Computed values

crystal, system, theory, remark, shortest O–Hf bond length [Å], max. O-Hf bond distance [Å], interatomic distance of the O-Zr bond (substrate to adsorbate) [Å]
"hydroxylated monoclinic HfO2(001), with 7.6 bridging OH per nm²", "surface O atom (bonded to 2 Hf, and to Zr of the adsorbate; 0.1 Å below the adsorbate-free surface's top heavy atom) beside reacted Zr(NMe2)4 (turned into C8H26N4Zr (with H2 from the slab, on O)), coverage 0.95 per nm²", r2SCAN+rVV10, other products may be lower, 2.05, 2.14, 2.10